Computed values

| Compound | Space group | Method | Result |
|---|---|---|---|
| Co2Nb2O7 (cobalt niobium oxide) | C2/m | r²SCAN+U | energy separation to the next valence band of the same spin 0.06 eV |
| C14H8ClCrHgNO3 | P21 | r²SCAN+rVV10 | calculated minimum direct band gap with spin-orbit coupling 2.53 eV |
| TlAgHgF6 | P42nm | r2SCAN | reflectance at a wavelength of 450 nm 8 %; reflectance at a wavelength of 550 nm 8 %; reflectance at a wavelength of 633 nm 9 %; reflectance at a wavelength of 650 nm 9 % |
| Hf-Ru-Ga compound Hf6RuGa2 | P-62m | r2SCAN | imaginary part of the dielectric constant due to interband transitions at 3 eV 16; imaginary part of the dielectric constant due to interband transitions at 5 eV 10 |
| Sc2VTe4 (scandium vanadium telluride) | Cm | r²SCAN+rVV10 | hole mass along an axis tilted 14° from [10−1] 0.38 m_0; hole effective mass perpendicular to that direction 1.2 m_0 |
| HoPtAl | Pnma | r2SCAN | DOS(EF) 0.42 per eV per atom |
| NaBiP4O12 | P21/c | r2SCAN | energy separation between the two highest valence bands 0.00 eV |
| ordered La3SnTe0.5Se1.5 | C2/m | r²SCAN+rVV10 | average Bader charge of La 1.54 e; average Bader charge of Sn -1.77 e; average Bader charge of Te -1.38 e; average Bader charge of Se -1.45 e |